At the the study of adsorption in HSE06 (starting from r²SCAN+rVV10's structures) level, the (0001) surface plane of tin selenide (Sn<sub>3</sub>Se<sub>4</sub>) [No. 166] shows a ΔE<sub>ads</sub>(CO) at the HSE06 level of 0.01 eV.
At the the study of adsorption in HSE06 (starting from r²SCAN's structures) level, the (110) surface plane of cesium silver oxide (CsAgO) [No. 139] shows a ΔE<sub>ads</sub>(CO) at the HSE06 level of -1.69 eV.
At the the study of adsorption in HSE06 (starting from r²SCAN's structures) level, the (11-1) surface plane of Ge2 O6 Sn1 [No. 15] shows a ΔE<sub>ads</sub>(CO) at the HSE06 level of -1.27 eV.
According to the study of adsorption in HSE06 (starting from r²SCAN+rVV10's structures), the (10-1) surface of GaSb2Te2Cl4 [P-1] has a ΔE<sub>ads</sub>(CO) at the HSE06 level of -0.10 eV.